DFT results

wurtzite GaN (space group P63mc), Li on Ga's site next to S on N's site, charge +1, spin 1, about Cs symmetry, nucleus: Li with 3 N at 1.88 to 2.13 Å, 1 S at 2.29 Å and 1 Ga at 2.69 Å, part of the defect, 2.12 Å from the atom with the most spin by r2SCAN on HSE06 geometries (remark: rough, as it's sensitive to the k-mesh) => ⁷Li isotropic hyperfine coupling constant 4.11 MHz, ⁷Li dipolar hyperfine coupling T (A∥ = a_iso + 2T) 1.81 MHz
Ta-atom interstitial in amorphous SiCN:H film material with hydrogen concentration of 39 at.%, charge +1, Fermi level at mid-gap, mean over cells' lowest sites by r2SCAN+rVV10 on r2SCAN geometries (remark: not checked against measurements; the glass is a bond-switching model) => E_sol vs. bulk Ta 2.06 eV, E_sol (ref. free Ta atom) -6.24 eV